Simulation summary

Compound	Space group	Theory	net magnetization [μB/atom]
GdCrIrO6	P-31c	r2SCAN+U	0.78